Q: What does r2SCAN meta-GGA give for rock-salt CdO (+1.6% (001) biaxial strain, out-of-plane dimension fixed)?
A: The DOS within ~0.2 eV of E_F is 0.052 states/eV per atom, the strain-induced change in total energy is 6.497 meV atom⁻¹ and the average in-plane stress (tensile positive) is 4.760 GPa.

Q: What does r2SCAN meta-GGA give for LaRu2B2 in No. 139?
A: The DOS within ~0.2 eV of E_F is 0.450 states/eV per atom, the Drude ħω_p (rms average over x, y and z) is 3.619 eV, the bare in-plane plasma frequency ω_p,ab is 4.131 eV, the Drude plasma frequency for light polarized along c is 2.268 eV, the ⟨ρλ⟩ (orientational average) is 17.22 10⁻¹⁶ Ω m² and the (ρλ)_ab is 13.26 10⁻¹⁶ Ω m².